DFT results

* Er2O2(CN2) (P-3m1): r²SCAN volume 13.4 Å³ per atom
* BaHfV2O8 (C2/m): r²SCAN volume 16.3 Å³ per atom